Computed values

free-standing (101) slab of polar orthorhombic (Pca21) HfO$_2$ with 8 cation layers, polar axis c, with 1 × (OH⁻ added on the positive face and H⁺ added on the negative face) per 36 Å² cell by r2SCAN+rVV10 (remark: not checked against measurements) => change from the bulk in the spacing between cation layers 1 and 2 (counted from the polarization's positive face) -9.6 %, change from the bulk in the spacing between cation layers 2 and 3 (counted from the polarization's positive face) 1.3 %, change from the bulk in the spacing between cation layers 3 and 4 (counted from the polarization's positive face) 0.1 %, change from the bulk in the spacing between cation layers 4 and 5 (counted from the polarization's positive face) 0.4 %, change from the bulk in the spacing between cation layers 5 and 6 (counted from the polarization's positive face) -1.8 %, change from the bulk in the spacing between cation layers 6 and 7 (counted from the polarization's positive face) 5.4 %